First-principles data

Compound	Symmetry	System	Functional	Computed band gap [eV]
V8Pd	I4/mmm	at a pressure of 4.5 GPa	DFT-HSE06	0.0